Computed values

formula, case, method, remark, result
Al(N(CH3)2)2(Me-amd) adsorbed on Al/Cu-terminated η2-CuAl(001) (axes b < c < a), "Me-amd: N,N'-dimethylacetamidinate", rev-vdW-DF2, -, zero-point energy change on adsorption 0.12 eV; net Bader charge on the adsorbate -0.52 e; work function change on adsorption (one adsorbate per 1.48 nm²) -1.48 eV; highest harmonic wavenumber of the adsorbate 3064 cm-1
Ba-doped monoclinic Hf0.25Zr0.75O2 (P21/c) with Ba on 3.12% of cation sites and charge-compensating vacancies on 1.56% of O sites, "stress-free, Zr24Hf7BaO63 SQS supercell, one configuration", HSE06 hybrid DFT, not checked against measurements, shortest edge of the pseudocubic cell 5.148 Å; middle edge of the pseudocubic cell 5.223 Å; longest edge of the pseudocubic cell 5.324 Å
amorphous In-Ga-Zn-O (In:Ga:Zn = 1:2:1), "O atom (bonded to 3 Ga; 3.61 Å from the defect) at an O vacancy holding one H (charge +1; as H on metal; the missing O was bonded to 1 In and 2 Zn; nearest metals Zn at 1.9 Å, In at 1.9 Å, Zn at 1.9 Å, Ga at 3.5 Å and Ga at 3.7 Å)", r2SCAN meta-GGA, "not checked against measurements; a learned potential made the glass; includes a lasting rearrangement of the glass; without the cell's charged background, about 0.2 eV higher per unit of positive charge; with the core hole its sign may differ", initial-state O 1s binding-energy shift (relative to its element's mean in the defect-free film) 0.27 eV; initial-state O 1s binding-energy shift (relative to the same atom without the defect) 0.18 eV
the reaction Ni(CH2CHCH2)2* → Ni(CH2CHCH2)(CH2CCH2)* + H* on Ni-terminated δ-Ni2Si(100) (axes b < a < c) precovered with 8.6 SiCl per nm², 1.05 nm² cell, harmonic transition-state theory on optB88-vdW//rev-vdW-DF2, "the same calculation in rev-vdW-DF2 missed its lab check on clean surfaces' barriers; the layer has a lower arrangement that the search missed; the surface itself rearranges; the layer rearranges into a higher form than its reference, and a lower one may exist; the barrier may be too low, as DFT didn't follow the whole path", "log10 of the forward rate constant in s⁻¹ (200 °C) -37.9; log10 of the forward rate constant in s⁻¹ (300 °C) -29.4; log10 of the forward rate constant in s⁻¹ (400 °C) -23.5; log10 of the reaction probability per collision from the gas (300 °C, if the layer doesn't block it) -40.6"
gas-phase dissociation SbMe2(NEt2) → SbMe(NEt2) + CH3, -, CCSD(T)//ωB97X-D3(BJ), not checked against measurements, bond dissociation energy at 0 K 2.42 eV
near-interface Si vacancy at pseudomorphic Ge on Si(001), "d = 7.5 Å into Si from interface 1, 4 bonded Si neighbours", TASK, one site in one model; the same calculation in HSE06 missed its lab check, effective correlation energy U (charge -1) 0.03 eV
the reaction NH3* → NH2* + H* on Rh(100), -, optB88-vdW//rev-vdW-DF2, the same calculation in rev-vdW-DF2 missed its lab check, activation barrier from the adsorbed reactant 1.03 eV; energy of the transition state relative to the gas-phase reactant -0.14 eV
"Y–Ge co-doped polar o-phase HfO2 (Pca2_1) with Y on 12.5% and Ge on 6.25% of cation sites, compensated by vacancies on 3.12% of O sites", "stress-free, Hf26Y4Ge2O62 SQS supercell, one configuration", r2SCAN+rVV10, not checked against measurements, mean optical permittivity 4.54